hybrid DFT (HSE06) run on H interstitial near the o-Hf0.5Zr0.5O2(100)/a-Al2O3 interface, host a-Al2O3, depth from interface 1: 3.5 Å, bonded neighbors: 1 O at q = +1, 2 Al at q = -1 (remark: one site in one model; a metastable level; this method missed its lab check; includes rebonding) finished: vertical 0 → -1 transition level above the valence band maximum of orthorhombic Hf0.5Zr0.5O2 = 5.22 eV, lattice relaxation energy following the vertical 0 → -1 transition = 2.72 eV, vertical -1 → 0 transition level above the valence band maximum of orthorhombic Hf0.5Zr0.5O2 = 0.52 eV, lattice relaxation energy following the vertical -1 → 0 transition = 1.98 eV, ΔQ = (Σ mi ΔR_i²)^½ between charge states 0 and -1 = 4.2 amu^½ Å